Au3Si4P4H [P3m1]
functional: r2SCAN
net magnetization: 0.00 Bohr magnetons per atom

Al2N4W [No. 148]
functional: HSE06
calculated energy gap: 3.83 eV

AsHgNaS4(121) slab [No. 82]
functional: r2SCAN+rVV10
E_surf: 0.39 J m⁻²

TiTeSe2O8 [C2/c]
functional: r2SCAN+rVV10
volume per atom: 14.0 Å³/atom

ThSi2-type BaGe2, spin-orbit: if heavy
functional: r2SCAN
logarithmic average phonon frequency ω_log in r2SCAN, including any spin-orbit correction: 10.3 meV
r2SCAN London penetration depth λL in the clean limit, including any SOC correction: 98 nm
ξ0 (clean limit, r2SCAN + any SOC correction): 66 nm
relative spread of the superconducting gap over the Fermi surface (r2SCAN, with any SOC correction): 31 %
λ⟨ω²⟩ (r2SCAN, with any SOC correction): 127 meV²

V2WO8 [Pmmn]
functional: r2SCAN+U with the gap of HSE06, with independent particles
extinction coefficient k of the film at 248 nm: 1.07
n (film, λ = 248 nm): 2.78

SrCu4Zn2 [Pnma], (110) surface
functional: r2SCAN
vacuum work function: 3.26 eV

Sc3Si2B4 [P-62m]
functional: r2SCAN+rVV10
volume per atom: 12.0 Å³/atom

AsBiDySbSe6 [No. 11]
functional: r2SCAN+rVV10
formation energy: -0.73 eV/atom

IrO6RbTa [No. 91]
functional: r2SCAN
bulk elastic modulus: 118 GPa

K5Te(010) slab [No. 59]
functional: r2SCAN
vacuum work function: 2.35 eV

Ga2Nb3Tc4 [No. 139], spin-orbit: if heavy
functional: r2SCAN
electrical resistivity of a square nanowire 8 nm wide at 300 K (r2SCAN, with any SOC correction): 26.9 uOhm cm